Calculated properties

Compound; Symmetry; System; Theory; Density of states within about 0.2 eV of the Fermi level [states/eV per atom]
Mg4AgGa5; P4/mmm; (101) surface, 11.9 Å film; GGA-PBEsol; 0.332
PtPd4; I4/m; (110) surface, 8.7 Å film; r²SCAN; 1.732